Tl2CoPdF6 [P4/mmm]
functional: r²SCAN+U
density: 7.59 g/cc
formation energy with respect to competing phases: 6 meV per atom

strontium iron aluminum oxide (Sr2FeAlO5) [Ima2]
functional: r²SCAN+U
density: 4.76 g/cc
formation energy with respect to competing phases: 3 meV per atom

lithium lanthanum sulfide (LiLaS2) [R-3m]
functional: r²SCAN+rVV10
density: 3.81 g/cc
cohesive energy: 5.09 eV atom⁻¹

sodium silver manganese telluride (NaAgMnTe2) [Fdd2]
functional: r²SCANh
density: 4.79 g/cc

Fe6SiP2 [P-62m]
functional: r2SCAN
density: 6.88 g/cc
formation energy with respect to competing phases: 56 meV per atom
cohesive energy: 4.62 eV atom⁻¹
electronic density of states at the Fermi level N(EF): 0.64 per eV per atom

LuBi(BO3)2 [P-1]
functional: r2SCAN
density: 7.05 g/cc
formation energy with respect to competing phases: 8 meV per atom
cohesive energy: 6.25 eV atom⁻¹

lithium cobalt oxide (LiCo2O4) [P2/m]
functional: r²SCAN+U
density: 4.83 g/cc
formation energy with respect to competing phases: 48 meV per atom

rubidium indium oxide (RbInO) [C2/m]
functional: vdW-DF3-opt2
density: 4.87 g/cc
formation energy with respect to competing phases: -7 meV per atom